Formula & Case & Theory & Center-to-ligand d$_{min}$(W–C) [Å] & Longest W–C distance from the central atom to a ligand [Å] & Internuclear separation R(W–N) [Å] & θ$_{min}$(C–W–C) [degrees] & Largest C–W–C bond angle [degrees] & Smallest C–W–N bond angle [degrees] \\
\hline
gaseous W(CO)4(py) & name: tetracarbonyl(pyridine)tungsten & ωB97X-D3(BJ) & 1.935 & 2.039 & 2.277 & 86 & 169 & 95 \\